Pca2_1 ZrO₂ (111) slab in vacuum (6 cation layers), polar axis c, with 1 × (OH⁻ added on the positive face and H⁺ added on the negative face), doped with 1 Ge for Zr per 46 Å² cell, dopants in the outermost cation layer at the polarization's negative face
functional: one-shot HSE06 on r²SCAN+rVV10 orbitals and geometries
remark: not checked against measurements; includes a lasting rearrangement of the host
Ge solution energy with rutile GeO₂ as reactant and monoclinic ZrO₂ as product: 0.544 eV per Ge